- YSc2In3N6 (P4mm), neutral Sc vacancy (site 1 of 2), 48-atom cell: r2SCAN+D3(BJ)-ATM (remark: doubtful: the moment doesn't fit the electron count, so bands are partly filled on this k-mesh) calculated widest DOS gap near the Fermi level E_F 0.733 eV, calculated gap between the highest occupied and lowest unoccupied levels 0.000 eV
- intermetallic Rh₃CuGa₄ (I4/mmm, no. 139), (100)-oriented surface, t_film = 6.0 Å: HSE06 electron work function 4.57 eV
- intermetallic Mg₄Au₃Cu (R3̄m, no. 166): HSE06 near-Fermi-level density of states (DOS, window half-width ≈ 0.2 eV) 0.246 states/eV per atom
- intermetallic ScPd₂Zn₃ (P6/mmm, no. 191): HSE06 near-Fermi-level density of states (DOS, window half-width ≈ 0.4 eV) 0.458 states/eV per atom, G_H 43.48 GPa, Young's modulus (Voigt–Reuss–Hill average) 115.9 GPa, elastic stiffness constant C11 162.0 GPa, elastic stiffness constant C12 87.36 GPa, elastic stiffness constant C13 80.24 GPa
- Nb2MoGa2 (P4/mbm), (101) surface, 10.9 Å film: r²SCAN near-Fermi-level density of states (DOS, window half-width ≈ 0.2 eV) 0.546 states/eV per atom
- intermetallic Mo₁₂IrNiAl₂ (Pmm2, no. 25), neutral vacancy on the Al sublattice (VAl) (site 1 of 2), relative to the pure elements, supercell of 32 atoms: BEEF-vdW (remark: doubtful: it includes the strain energy of another functional's geometry) ΔE_f 3.70 eV
- Rb2AgCuBr4Cl2 (I4/mmm), neutral Cu-on-Ag antisite, 40-atom cell: HSE06 calculated widest DOS gap near the Fermi level E_F 2.821 eV, calculated gap between the highest occupied and lowest unoccupied levels 0.292 eV
- ordered Hf₀.₅ZrTi₀.₅N (Amm2, no. 38), (010)-oriented surface, t_film = 3.8 Å: PBEsol average nearest-neighbor distance 2.129 angstrom, vertical distance between the film's topmost and bottommost nuclei 2.856 angstrom, minimum interatomic distance 2.092 angstrom
- Rb2Mn3O4 (P-1), Zn substituting for Mn (site 2 of 2), 1 in 12: PBEsol+U (remark: not the ground state) net spin magnetization integrated over the cell 55 μ_B, largest atomic spin magnetic moment 4.668 μ_B
- barium copper gallium germanide Ba₂CuGa₃Ge₄ (P4̄m2, no. 115), La-for-Ba substitution (LaBa), x_La = 25%: r²SCAN (remark: doubtful) near-Fermi-level density of states (DOS, window half-width ≈ 0.4 eV) 0.318 states/eV per atom
- TiCo2NiSi2 (P21/m): PBEsol volume per atom 11.6 A^3/atom
- Zr6PtIn (Pm-3), neutral Pt vacancy, 32-atom cell: PBEsol near-Fermi-level density of states (DOS, window half-width ≈ 0.4 eV) 1.049 states/eV per atom
- C3A (I4/mmm, no. 139), Se-for-O substitution (SeO) (next to 1 Al), site fraction 1/30: PBEsol substitution energy E_sub 4.28 eV
- Ta2WMo3N4 (P4mm), (110) surface, 4.2 Å film: BEEF-vdW electron work function 3.85 eV
- Y₂CoNi₃Si₂Ge₂ (I2₁2₁2₁, no. 24): PET-OMat-S (machine-learned potential) aggregate shear-wave velocity V_S 2.885 km s⁻¹, Debye temperature from elastic constants 386.5 K
- intermetallic MoIr₅ (C2/m, no. 12), (010)-oriented surface, t_film = 7.7 Å: HSE06 (remark: doubtful: it includes the strain energy of another functional's geometry) γ_surf 3.53 J/m²
- ScZrRuIr (F-43m), (110) surface, 9.1 Å film: HSE06 calculated energy gap 0.00 eV
- Mg₂MnI₃Br₃ (P1, no. 1): SevenNet-l3i5 (machine-learned potential) (remark: doubtful: it includes the strain energy of another functional's geometry) mixing enthalpy with respect to P3̄1m Mg₂MnI₆ and P3̄1m Mg₂MnBr₆ 9.448 meV atom⁻¹
- potassium manganese antimonide KMnSb (P4/nmm, no. 129), (100)-oriented surface, t_film = 11.4 Å: r²SCAN (remark: not the ground state) near-Fermi-level density of states (DOS, window half-width ≈ 0.2 eV) 0.559 states/eV per atom, spin polarisation of the electronic states near the Fermi level -19.99 %, largest atomic spin magnetic moment 4.193 μ_B
- low-temperature orthorhombic lanthanum copper oxide: PBEsol near-Fermi-level density of states (DOS, window half-width ≈ 0.4 eV) 0.159 states/eV per atom
- strontium tin selenide SrSn₂Se₃ (P3̄m1, no. 164): SevenNet-0 (machine-learned potential) (remark: without LO-TO splitting) highest optical phonon frequency at Γ 166 cm-1
- copper platinum fluoride CuPtF₆ (R3̄, no. 148): LDA (remark: doubtful: it includes the strain energy of another functional's geometry) ΔE_f -1.59 eV atom⁻¹
- BaNiSe₂O₈ (R3̄, no. 148), N-for-O substitution (NO) (3-fold site), site fraction 1/32: r²SCAN calculated widest DOS gap near the Fermi level E_F 1.343 eV, calculated gap between the highest occupied and lowest unoccupied levels 1.343 eV
- intermetallic Nb₃Au₂ (I4/mmm, no. 139), Bi-for-Nb substitution (BiNb) (next to 5 Au and 9 Nb), site fraction 1/15: PBEsol a-axis lattice constant 3.397 angstrom, c-axis lattice parameter 15.26 angstrom, ⟨d⟩ from the doped site to its 14 NNs 3.087 angstrom, relative change in volume per atom 2.013 %
- Fr2AgAuCl6 (I4/mmm), (100) surface, 14.5 Å film: HISS calculated E_g (direct) 2.639 eV
- intermetallic HfPdCu (I4mm, no. 107): r2SCAN+SOC near-Fermi-level density of states (DOS, window half-width ≈ 0.2 eV) 0.357 states/eV per atom, mean Fermi velocity ⟨v_F⟩ 5.341 10⁵ m/s
- Sr8PtBi5 (I-4), neutral Sr vacancy (9-fold site), 28-atom cell, from the pure elements: r2SCAN+SOC (remark: doubtful: it includes the strain energy of another functional's geometry) ΔE_f 3.03 eV
- Mg3Zn9Al2 (Immm): HSE06 calculated energy gap 0.00 eV
- double perovskite Ba₂LuBiO₆, neutral vacancy on the Ba sublattice (VBa), 30-site supercell: r2SCAN+D3(BJ) net spin magnetization integrated over the cell 2 μ_B, largest atomic spin magnetic moment 0.146 μ_B
- intermetallic TiNbVIr (F4̄3m, no. 216), (110)-oriented surface, t_film = 13.1 Å: PBEsol electron work function 4.49 eV
- CsInBr3 (R-3), (10-10) surface, 4.7 Å film: PBEsol γ_surf 0.13 J/m²
- CoAsO₄ (C2/m, no. 12), isolated sheet, number of layers: 4: r2SCAN+D3(BJ) (remark: doubtful) hole effective mass (harmonic mean over directions) 4.109 m_e